Simulation summary

r2SCAN meta-GGA run on L12 NiFe3 in Pm-3m, (111) face, film thickness 4.0 Å finished: net magnetic moment μ = 2.36 Bohr magnetons per atom
HISS run on NiErC2 in Amm2 finished: net magnetic moment μ = 0.76 Bohr magnetons per atom
HSE06 hybrid DFT run on Ni6Co2FeMn in P2_1/m (remark: doubtful: the run may have ended in a false, metastable or unconverged electronic or spin state) finished: net magnetic moment μ = 1.56 Bohr magnetons per atom
PBEsol+D3(BJ)-ATM run on rock salt neptunium antimonide finished: net magnetic moment μ = 1.96 Bohr magnetons per atom